r²SCAN predicts that an O vacancy (charge +1; the missing O was bonded to 1 Ga and 2 Zn; nearest metals Ga at 1.5 Å, Zn at 2.0 Å, Zn at 2.0 Å, Ga at 2.9 Å and Ga at 3.0 Å) in amorphous InGaZnO4 (cooled at 3 K/ps) (remark: not checked against measurements; a learned potential made the glass; this form is never the stable one in HSE06) has an RMS field spread σB of the whole In, Ga and H EPR hyperfine pattern about its center of gravity of 79.8 mT, a square root of the second central moment of the full EPR spectrum due to In, Ga and H hyperfine interactions without the nucleus contributing most of 23.0 mT and a participation ratio P of the spin distribution (~170-atom cell, whole cell = 1) of 0.046.
HSE06 on r2SCAN geometries predicts that an O vacancy holding two H (charge +1; as two H on metals; the missing O was bonded to 1 In, 1 Ga and 2 Zn; nearest metals Ga at 1.7 Å, Zn at 1.9 Å, Zn at 2.3 Å, In at 2.8 Å and Zn at 3.5 Å) in amorphous In-Ga-Zn oxide (In:Ga:Zn = 1:3:2) (remark: not checked against measurements; a learned potential made the glass; this form is never the stable one in HSE06) has an RMS field spread σB of the whole In, Ga and H EPR hyperfine pattern about its center of gravity of 20.2 mT, a square root of the second central moment of the full EPR spectrum due to In, Ga and H hyperfine interactions without the nucleus contributing most of 3.6 mT and a participation ratio P of the spin distribution (~170-atom cell, whole cell = 1) of 0.019.
r²SCAN gives an O vacancy holding one H (charge 0; as H on metal; the missing O was bonded to 1 Ga and 2 Zn; nearest metals Zn at 1.5 Å, Zn at 2.1 Å, Ga at 2.7 Å, Ga at 3.0 Å and Ga at 3.4 Å) in amorphous Ga-Zn oxide (Ga:Zn = 1:1) (remark: not checked against measurements; a learned potential made the glass; this form is never the stable one in HSE06) an RMS field spread σB of the whole In, Ga and H EPR hyperfine pattern about its center of gravity of 66.5 mT, a square root of the second central moment of the full EPR spectrum due to In, Ga and H hyperfine interactions without the nucleus contributing most of 3.3 mT and a participation ratio P of the spin distribution (~160-atom cell, whole cell = 1) of 0.041.
r²SCAN predicts that an O vacancy (charge +1; the missing O was bonded to 2 Ga and 1 Zn; nearest metals Zn at 1.8 Å, Ga at 1.9 Å, Ga at 2.3 Å, Zn at 2.8 Å and Ga at 3.4 Å) in amorphous Ga-Zn-O with Ga:Zn = 1:2 (remark: not checked against measurements; a learned potential made the glass; it may ionize in a larger cell; this form is never the stable one in HSE06) has an RMS field spread σB of the whole In, Ga and H EPR hyperfine pattern about its center of gravity of 57.2 mT, a square root of the second central moment of the full EPR spectrum due to In, Ga and H hyperfine interactions without the nucleus contributing most of 4.2 mT and a participation ratio P of the spin distribution (~160-atom cell, whole cell = 1) of 0.056.
r²SCAN predicts that an O vacancy holding one H (charge 0; as H on metal; the missing O was bonded to 2 In and 1 Ga; nearest metals In at 2.0 Å, In at 2.1 Å, In at 3.4 Å, In at 3.5 Å and In at 3.7 Å) in amorphous In-Ga-O with In:Ga = 3:1 (remark: not checked against measurements; a learned potential made the glass; this form is never the stable one in HSE06) has an RMS field spread σB of the whole In, Ga and H EPR hyperfine pattern about its center of gravity of 299.2 mT, a square root of the second central moment of the full EPR spectrum due to In, Ga and H hyperfine interactions without the nucleus contributing most of 148.7 mT and a participation ratio P of the spin distribution (~180-atom cell, whole cell = 1) of 0.040.
LAK on r2SCAN geometries predicts that an O vacancy (charge +1; the missing O was bonded to 4 In; nearest metals In at 1.9 Å, In at 2.1 Å, In at 2.3 Å, In at 2.5 Å and Ga at 3.4 Å) in amorphous In-Ga oxide (In:Ga = 2:1) (remark: not checked against measurements; a learned potential made the glass; it may ionize in a larger cell; this form is never the stable one in HSE06) has an RMS field spread σB of the whole In, Ga and H EPR hyperfine pattern about its center of gravity of 178.2 mT, a square root of the second central moment of the full EPR spectrum due to In, Ga and H hyperfine interactions without the nucleus contributing most of 101.4 mT and a participation ratio P of the spin distribution (~180-atom cell, whole cell = 1) of 0.088.
HSE06 on r2SCAN geometries gives an O vacancy (charge +1; the missing O was bonded to 2 Ga; nearest metals Ga at 1.9 Å, Ga at 2.4 Å, Zn at 2.7 Å, Ga at 2.9 Å and Zn at 3.0 Å) in amorphous InGaZnO_x (In/Ga/Zn molar ratio 1/4/1) (remark: not checked against measurements; a learned potential made the glass; this form is never the stable one in HSE06) an RMS field spread σB of the whole In, Ga and H EPR hyperfine pattern about its center of gravity of 100.3 mT, a square root of the second central moment of the full EPR spectrum due to In, Ga and H hyperfine interactions without the nucleus contributing most of 15.6 mT and a participation ratio P of the spin distribution (~170-atom cell, whole cell = 1) of 0.028.
HSE06 on r2SCAN geometries gives an O vacancy (charge +1; the missing O was bonded to 4 Ga; nearest metals Ga at 1.9 Å, Ga at 2.1 Å, Ga at 2.4 Å, Ga at 2.4 Å and Ga at 3.2 Å) in amorphous In-Ga-O with In:Ga = 1:5 (remark: not checked against measurements; a learned potential made the glass; this form is never the stable one in HSE06) an RMS field spread σB of the whole In, Ga and H EPR hyperfine pattern about its center of gravity of 104.5 mT, a square root of the second central moment of the full EPR spectrum due to In, Ga and H hyperfine interactions without the nucleus contributing most of 25.4 mT and a participation ratio P of the spin distribution (~180-atom cell, whole cell = 1) of 0.025.